First-principles data

formula & symmetry & system & experimental value & method & remark & electron effective mass [mₑ] \\
\hline
rhombohedral YAlO3 & R32 & - & - & AM05 & - & 0.48 \\
KNaH2S2 & Pm & - & - & DFT (LDA) & - & 0.36 \\
monoclinic LaPb2TaO6 & C2/m & (001)-plane biaxial strain: +2.4%, cell clamped out of plane & - & DFT (PBEsol) & - & 0.36 \\
orthorhombic CdZn4O5 & Imm2 & - & - & DFT (PBEsol) & doubtful: the gap is so narrow that the bands may be inverted & 0.06 \\
cubic TiO2 & Fm-3m & lattice parameters set to HfO2 values & unstrained TiO2 (anatase, I41/amd): electron mass = 1 m_e (approximate) & DFT (r2SCAN) & - & 1.05 \\
trigonal SnSi5C6 & P3m1 & [0001] axis strained by +2.4%, remaining dimensions unchanged & - & GFN1-xTB (tight binding) & - & 0.84 \\
La3Al3N2O6 & Cm & -1.2% uniaxial strain along [001] & - & DFT (PBEsol) & - & 0.46 \\
h-BN & P63/mmc & - & - & optB88-vdW & - & 0.55 \\
Li2PbO2 & C2/c & - & - & DFT (PBE) & - & 0.61 \\
tetragonal Fe2Ge3 & P-4c2 & - & - & DFT (r2SCAN) & doubtful: the gap is so narrow that the bands may be inverted & 3.97 \\
CdMg5S3Te3 & P3m1 & - & - & DFT (LDA) & - & 0.18 \\
rhombohedral Y2ScGaN4 & R3m & - & - & DFT (PBE) & - & 0.30 \\